First-principles data

## O interstitial near the amorphous HfO2/amorphous SiO2 interface, 4.0 Å into the amorphous SiO2 from interface 1, bonded to 2 O at charge +2, bonded to 3 Hf at charge -2
TASK results
remark: one site in one model; the defect moves or rebonds away from this site; its depth differs with its charge; the same calculation in HSE06 missed its lab check
(+1/0) charge transition level above the a-HfO2 VBM: 0.51 eV

## V_O–H complex near the a-HfO2/a-Al2O3 interface, 0.1 Å into the amorphous Al2O3 from interface 1
HISS results
remark: one site in one model; the glass itself may hold the carrier; the passivant doesn't stay bonded at the defect; the defect moves or rebonds away from this site; its depth differs with its charge; the same calculation in HSE06 missed its lab check
(+4/+3) charge transition level above the a-HfO2 VBM: 0.40 eV